Task: estimate the DFT-r2SCAN result for Nb6C2ON3 (Cm).
Answer: mean bond length at the N site for 5-fold coordination 2.153 Å and mean bond length at the O site for 5-fold coordination 2.186 Å